{"formula": "aqueous complexation of [Ru(H2O)6]³⁺ with the dianion C4H5NO4²⁻ yielding [Ru(C4H5NO4)(H2O)3]⁺ plus 3 H2O", "case": "ligand, in any protonation state: L-aspartate", "xc": "LC-ωPBE-D3(BJ)/SMD//B3LYP-D4 with no outer waters", "remark": "the same calculation in ωB97M-V/SMD missed its lab check; the method's mean absolute error on like measurements is 8.8 log units", "log10 of the association constant at 25 °C": 44.4}